[HSE06 ΔSCF on r2SCAN+rVV10 geometries] α-Al₂O₃ with a hydroxylated (0001) facet carrying terminal OH at 5.1 nm⁻² and bridged OH at 5.1 nm⁻², surface Al atom (bonded to 6 O; 3.3 Å below the surface's top heavy atom; one of 14 alike): EB(Al 2p3/2) − EB(substrate Al 2p3/2) = -0.27 eV